Computed values

Crystal, Symmetry, Case, Method, Remark, Conduction band minimum below the vacuum level [eV], expt.
ordered Mg0.5Zn0.5O(010) surface, "Cm, #8", 8.2 Å thick film, DFT-PBE, -, 3.54, -
B3P2Sb(11-20) surface, "P3m1, #156", 8.5 Å thick film, HSE06@PBE, -, 4.38, -
alpha-SnS, Pnma, "sheet, 1 layer", vdW-DF-cx, -, 3.09, "SnS (Pnma): electron affinity = 3.65 eV (single crystal, 300 K, XPS and IPES)"
Ga6Te2SeS3, -, two-dimensional (2D) nanosheet, hybrid DFT (HSE06), "doubtful: the run may have ended in a false, metastable or unconverged electronic or spin state", 3.65, -